Ga2VPO8 (space group P-4) (2 + 2 superlattice) was studied in DSH, where its strong-absorption onset (α = 10 μm⁻¹) equals 8.268 eV, its reflectance at 589 nm equals 4.245 %, its n(589 nm) equals 1.519, its k (589 nm) equals 0.000, its n(193 nm) equals 1.659 and its k (193 nm) equals 0.000. Within r2SCAN meta-GGA, Sr$_2$Mg$_4$CuAu (space group Amm2) ((1,1) superlattice) is found to have a mean atomic volume of 25.7 A^3/atom. A-type yttrium sesquioxide was studied in DFT-LDA (remark: doubtful: it includes the strain energy of another functional's geometry), where its E$_{form}$ equals -3.91 eV/atom. In the lab, Y2O3 (cubic, Ia-3) shows a formation enthalpy of -1905 kJ/mol (298 K). Within HSE06+D3(BJ), 3R-MoS2 (space group R3m) is found to have a calculated energy band gap of 1.24 eV. Within DFT-LDA, ZrTiTa2V4Ge4 (space group Pmm2) (1 + 1 superlattice) (remark: doubtful: it includes the strain energy of another functional's geometry) is found to have an E$_{form}$ of -0.54 eV/atom. Pd$_2$AlCu (space group Pmma) ((4,4) superlattice) was studied in r2SCAN meta-GGA, where its average distance from Al to its 8 nearest neighbors equals 2.613 Å. TaTiNb$_4$Mo$_6$ (space group Cmmm) ((1,1) superlattice) was studied in PET-OMat-S (machine-learned potential), where its mean atomic volume equals 16.7 A^3/atom. Within PET-OMat-S (machine-learned potential), AsTe (space group Fm$\bar{3}$m) is found to have an E$_{form}$ of 0.08 eV/atom.